1. polar orthorhombic (Pca21) ZrO2 with C on 3.12% of the cation sites, stress-free, one quasi-random Zr31CO64 cell, uniform polarization reversal with the polar and spacer layers swapping roles: DFT-LDA (remark: not checked against measurements) energy barrier to polarisation reversal, ΔE_b 75.7 meV per formula unit, energy offset of the reversed-polarization state from the starting state, without dopant migration 64.9 meV per formula unit, ½ΔP on switching, c-axis component 49.7 μC/cm2
2. Pca2₁ HfO2 with 3.12% Ca on cation sites, compensated by vacancies on 1.56% of O sites, ε = -2% (biaxial), (001) film, Hf31CaO63 SQS supercell, uniform P reversal along the tetragonal-mediated path: GGA-PBEsol (remark: not checked against measurements) energy barrier to polarisation reversal, ΔE_b 63.5 meV per formula unit, energy offset of the reversed-polarization state from the starting state, without dopant migration 19.7 meV per formula unit, ½ΔP on switching, c-axis component 55.4 μC/cm2